DFT-r2SCAN run on Mn3Al (space group #139) finished: largest atomic magnetic moment = 3.61 μ_B, saturation magnetic polarisation Js = 0.44 T, Fermi-level spin polarization magnitude = 79 %